- VW$_2$MoSi$_8$ (No. 65): optB86b-vdW density of states within about 0.4 eV of the Fermi level 0.254 states/eV per atom
- SrZnInCd$_2$ (No. 5): LDA density of states within about 0.4 eV of the Fermi level 0.477 states/eV per atom
- Zr$_3$Zn$_2$Sn (No. 123): r²SCAN density of states within about 0.4 eV of the Fermi level 0.724 states/eV per atom, highest zone-centre vibration of the computed cell 240.2 cm⁻¹
- Ir2PdIn3 (P4/mmm): AM05 density of states within about 0.4 eV of the Fermi level 0.298 states/eV per atom
- Hf$_5$FeS$_6$ (No. 162): HSE06 (remark: not the ground state) density of states within about 0.4 eV of the Fermi level 0.279 states/eV per atom, spin polarisation near the Fermi level 10.14 %, largest spin moment on one atom 3.272 μB
- Ca$_3$Ag$_2$Zn (No. 10): HSE12 density of states within about 0.4 eV of the Fermi level 0.586 states/eV per atom
- ordered SnTe$_{1.25}$Se$_{0.75}$ (No. 156): LDA density of states within about 0.4 eV of the Fermi level 0.496 states/eV per atom
- Cu$_4$Si$_2$Te$_5$S (No. 8): r²SCAN density of states within about 0.4 eV of the Fermi level 0.246 states/eV per atom, highest zone-centre vibration of the computed cell 362.1 cm⁻¹, energy of mixing from Cu2SiS3 and Cu2SiTe3 in the Imm2 structure 47.54 meV/atom
- hcp Cd (P63/mmc): r²SCAN density of states within about 0.4 eV of the Fermi level 0.216 states/eV per atom
- ZnTe (No. 194): WC density of states within about 0.4 eV of the Fermi level 0.372 states/eV per atom
- MnNi$_2$SnN (No. 123): HSEsol density of states within about 0.4 eV of the Fermi level 0.309 states/eV per atom, spin polarisation near the Fermi level 9.42 %, highest zone-centre vibration of the computed cell 605.5 cm⁻¹, largest spin moment on one atom 3.312 μB
- Sc3Zr3Ru3CuPt2 (Imm2): r²SCAN density of states within about 0.4 eV of the Fermi level 0.545 states/eV per atom, shear modulus (Hill average) 50.87 GPa, Young's modulus (Hill average) 138.0 GPa, highest zone-centre vibration of the computed cell 274.2 cm⁻¹, energy of mixing from ScZrRuPt and ScZrRuCu in the F-43m structure -15.41 meV/atom, Poisson's ratio (Hill average) 0.357
- YAgAl (No. 187): WC density of states within about 0.4 eV of the Fermi level 0.627 states/eV per atom
- HfTa$_3$Si$_2$ (No. 42): PBEsol density of states within about 0.4 eV of the Fermi level 0.559 states/eV per atom
- SrCu$_2$O$_3$ (No. 59), uniaxial strain ε = -1.5% along [001]: optB86b-vdW density of states within about 0.4 eV of the Fermi level 0.303 states/eV per atom
- LaAuZn2In (F222): HSE06 density of states within about 0.4 eV of the Fermi level 0.525 states/eV per atom
- Pt$_2$PdGa (No. 69): HSE06 density of states within about 0.4 eV of the Fermi level 0.437 states/eV per atom
- MnZn$_2$CoSe$_4$ (No. 111): revTPSS density of states within about 0.4 eV of the Fermi level 0.370 states/eV per atom, spin polarisation near the Fermi level -24.42 %, largest spin moment on one atom 4.149 μB
- Ti$_2$WMoS$_2$Se$_6$ (No. 25), -1% (010) biaxial strain: r2SCAN+D3(BJ) density of states within about 0.4 eV of the Fermi level 0.477 states/eV per atom, energy relative to the unstrained cell 2.640 meV/atom, mean in-plane stress, positive in tension -2.136 GPa
- CaYIrRh$_3$ (No. 160): PBEsol density of states within about 0.4 eV of the Fermi level 0.822 states/eV per atom, shear modulus (Hill average) 69.86 GPa, Young's modulus (Hill average) 184.2 GPa, highest zone-centre vibration of the computed cell 264.5 cm⁻¹, energy of mixing from CaYIr4 and CaYRh4 in the F-43m structure -5.240 meV/atom, Poisson's ratio (Hill average) 0.319
- Sn$_{11}$C (No. 156): optB88-vdW density of states within about 0.4 eV of the Fermi level 0.249 states/eV per atom
- Ti4NbVSi4 (P4/m): LDA density of states within about 0.4 eV of the Fermi level 0.588 states/eV per atom
- BaNiRuGe$_2$ (No. 22): PBEsol density of states within about 0.4 eV of the Fermi level 0.400 states/eV per atom, highest zone-centre vibration of the computed cell 289.8 cm⁻¹
- LaCo$_2$Ge$_2$ (No. 139): PBEsol density of states within about 0.4 eV of the Fermi level 0.865 states/eV per atom, highest zone-centre vibration of the computed cell 288.0 cm⁻¹
- Hf$_3$Pd (No. 123): HSE12 density of states within about 0.4 eV of the Fermi level 0.795 states/eV per atom
- FeRh2Sn (I4/mmm): HSE06 (remark: not the ground state) density of states within about 0.4 eV of the Fermi level 0.250 states/eV per atom, highest zone-centre vibration of the computed cell 232.6 cm⁻¹, largest spin moment on one atom 3.550 μB
- Pd$_4$Ni (No. 69): r²SCAN density of states within about 0.4 eV of the Fermi level 1.150 states/eV per atom, spin polarisation near the Fermi level -42.38 %, largest spin moment on one atom 1.102 μB
- NiCu2 (Cmcm), on the lattice of TiCu2: r²SCAN (remark: doubtful: the average over energy may be far from the value at the Fermi level itself, and can even change the other way) density of states within about 0.4 eV of the Fermi level 0.957 states/eV per atom
- 1T-VTe2 (P-3m1): BEEF-vdW density of states within about 0.4 eV of the Fermi level 0.844 states/eV per atom, spin polarisation near the Fermi level 63.04 %, largest spin moment on one atom 1.339 μB
- LiPd$_2$Ni$_9$ (No. 164): r2SCAN+SOC density of states within about 0.4 eV of the Fermi level 0.900 states/eV per atom, largest spin moment on one atom 0.751 μB, largest orbital moment on one atom, in size 0.050 μB
- Ag$_3$SbO$_4$ (No. 218): AM05 density of states within about 0.4 eV of the Fermi level 0.384 states/eV per atom
- In$_3$Al$_3$P$_5$Sb (No. 156): r²SCAN density of states within about 0.4 eV of the Fermi level 0.068 states/eV per atom